First-principles data

IrAuZn2 [Cmmm] by r2SCAN meta-GGA => mean Bader charge (Ir) -0.73 e, mean Bader charge (Au) -0.51 e, mean Bader charge (Zn) 0.62 e
Bi₄Au₂Ba [No. 136] by r2SCAN+rVV10 => mean Bader charge (Ba) 1.31 e, mean Bader charge (Au) -0.83 e, mean Bader charge (Bi) 0.09 e
Ir₅RuFe₄ [No. 123] by r2SCAN meta-GGA => mean Bader charge (Fe) 0.74 e, mean Bader charge (Ru) 0.30 e, mean Bader charge (Ir) -0.65 e
SnRh₃Mg₂ [No. 65] by r2SCAN meta-GGA => mean Bader charge (Mg) 1.60 e, mean Bader charge (Rh) -1.27 e, mean Bader charge (Sn) 0.62 e